DFT results

| Compound | System | Method | Remark | Result |
|---|---|---|---|---|
| slab model of the orthorhombic Pca21 Hf$_{0.5}$Zr$_{0.5}$O$_2$ (010) surface (free-standing, 6 cation layers) | slab with 2 additional O per side in a 27 Å² cell forming surface peroxide, c as the polar axis, Hf planes alternating with Zr planes | HSE06 on r2SCAN+rVV10 geometries | not checked against measurements; the bare film is only metastable | energy of the peroxide-bearing film minus that of the bare film and the O$_2$ consumed, per added O 0.298 eV; ionization energy shift with respect to the bare film (referenced to the bulk band edge, average of both faces) 1.16 eV |
| slab model of the orthorhombic Pca21 ZrO$_2$ (010) surface (free-standing, 6 cation layers) | P ∥ c, 1 NH$_3$(ads) per face, 27 Å² cell | one-shot HSE06 on r2SCAN+rVV10 orbitals and geometries | not checked against measurements; the bare film is only metastable | [E(slab + n NH$_3$) − E(bare slab) − n E(NH$_3$)]/n -1.283 eV |